Computed values

crystal, symmetry, case, measured, functional, result
Zn2Si2PAs3, C2, biaxially strained by +2% in the (001) plane, -, r2SCAN, lattice parameter a 12.36 Å; unit-cell edge length b 5.668 Å; length of lattice vector c 5.478 Å; density ρ 4.306 g/cm3; mean nearest-neighbour (NN) spacing 2.349 Å; minimum first-shell distance around P 2.296 Å
AlB2-type chromium diboride, -, -, "a = 2.973 Å (hexagonal), density = 5.22 g/cm³ (pycnometry)", r2SCAN, lattice parameter a 2.981 Å; length of lattice vector c 3.056 Å; density ρ 5.198 g/cm3; mean nearest-neighbour (NN) spacing 1.914 Å